(010) ordered In0.75Ga0.25Sb surface [Cm], d_slab = 9.3 Å by r²SCAN => E_vac − E_CBM 3.90 eV
(100) thallium gallium selenide surface [I4/mcm], d_slab = 15.6 Å by PBEsol => E_vac − E_CBM 4.88 eV
Bi2Sb2SeTe5 [P2/m], sheet, 2-layer-thick film by HSE06 => E_vac − E_CBM 4.38 eV
(100) magnesium metasilicate surface [C2/m], d_slab = 5.2 Å by WC => E_vac − E_CBM 3.55 eV
(010) MgCdZn2O4 surface [Cm], d_slab = 8.3 Å by PBE+D3(BJ) => E_vac − E_CBM 4.22 eV
(010) In5NP3As surface [Imm2], d_slab = 6.1 Å by HSE06 => E_vac − E_CBM 4.46 eV
(10-10) wurtzite Si0.5Ge0.5 surface [P6_3mc], 10.2 Å layer with hydrogen surface passivation by optB88-vdW => E_vac − E_CBM 3.70 eV
(11-20) wurtzite silver monobromide surface, d_slab = 13.1 Å by PBE => E_vac − E_CBM 4.56 eV [lab value: AgBr (Fm-3m): electron affinity 3.5 eV (p-type)]
As2Se3 [C2/m], sheet, 4 layers by r2SCAN+D4 => E_vac − E_CBM 4.46 eV
(010) monoclinic digallium trisulfide surface [Cc], d_slab = 6.4 Å by PBEsol => E_vac − E_CBM 4.04 eV
(100) ordered Cd0.5Zn0.5O surface [Pmn2_1], d_slab = 5.1 Å by PBEsol => E_vac − E_CBM 4.78 eV
(010) Rh2O3(II)-type aluminium oxide surface, d_slab = 9.6 Å by PBEsol => E_vac − E_CBM 3.89 eV [lab value: Al2O3 (phase not stated): electron affinity 1.92 eV]
(010) Al4As3F3 surface [Cm], d_slab = 5.9 Å by HSE06@PBE => E_vac − E_CBM 4.12 eV
(001) B-tantalum(V) oxide surface [C2/c], d_slab = 13.4 Å by LDA => E_vac − E_CBM 5.96 eV [lab value: Ta2O5 (phase not stated): electron affinity 3.3 eV]
germanium carbide [P-6m2], sheet, 3-layer-thick film by AM05 => E_vac − E_CBM 3.35 eV
(11-20) SrAs2O6 surface [P-31m], d_slab = 7.4 Å by PBEsol => E_vac − E_CBM 4.65 eV
MgSn3O4 [Pmm2], sheet, 1 layer by rev-vdW-DF2 (remark: doubtful) => E_vac − E_CBM 2.91 eV
titanium(IV) oxide, (001) film, approx. thickness 9 Å, S instead of the outermost O by HSE06 => E_vac − E_CBM 4.70 eV
boron nitride [P-6m2], sheet, 3-layer-thick film by HSE06 => E_vac − E_CBM 0.83 eV [lab value: BN (cubic, F-43m): electron affinity -0.3 eV]
(11-20) ordered Ga0.8Al0.2P surface [R3m], d_slab = 3.8 Å by PBEsol => E_vac − E_CBM 3.84 eV
(10-10) 4H-carborundum surface [P6_3mc], 8.0 Å layer with hydrogen surface passivation by revPBE+D3(BJ) => E_vac − E_CBM 2.17 eV
(100) Al3As2Sb surface [Imm2], d_slab = 6.2 Å by PBEsol => E_vac − E_CBM 5.12 eV
(11-20) ordered Cd0.5Zn0.5Se surface [P3m1], d_slab = 4.1 Å by PBE => E_vac − E_CBM 3.16 eV
ordered In0.5Ga0.5Te [P6_3mc], sheet, 2-layer-thick film by r2SCAN+rVV10 (remark: doubtful) => E_vac − E_CBM 3.98 eV